Simulation summary

bare TiN(100) versus amorphous SiO2 with 4.1 OH per nm², initial uptake of HfCl4 after the inhibitor butylphosphonic acid (100 Pa; a layer with a one-molecule gap in each cell wherever it stays), precursor at 10 Pa
functional: transition-state theory on rev-vdW-DF2//r2SCAN+rVV10 (no better than guessing on published processes)
remark: this method missed its lab check on sticking probabilities; first steps on ideal surfaces, not a film's selectivity; one patch of a glass that a learned potential made; the slab has a lower form; this approach missed its lab check on selectivity; uptake on SiO2 may be too high; uptake on TiN(100) is rough
log10 of the uptake rate on TiN(100) over that on SiO$_{2}$ at 150 °C: -23.5
log10 of the uptake rate on TiN(100) over that on SiO$_{2}$ at 250 °C: -20.0
log10 of the uptake rate on TiN(100) over that on SiO$_{2}$ at 350 °C: -17.5